{"compound": "alpha-quartz SiO₂", "system": "under 1.5 GPa pressure", "method": "r2SCAN", "lowest zone-centre optic mode frequency (negative when imaginary) [cm-1]": 137.3, "mean clamped-ion dielectric constant": 2.423, "direction-averaged n(0)": 1.557, "Δn (ne − no)": 0.010, "measured": "SiO2 (quartz (amethyst), P3121) at ambient pressure: size of the birefringence 0.009 (single crystal); SiO2 (quartz, P3121) at ambient pressure: refractive index 1.544 (at 589 nm, birefringent); SiO2 (α-quartz, P3121) at ambient pressure: electronic permittivity 2.4"}
{"compound": "ordered Hg₀.₅Zn₀.₅S", "space_group": "R3m", "method": "LDA", "lowest zone-centre optic mode frequency (negative when imaginary) [cm-1]": 36.99}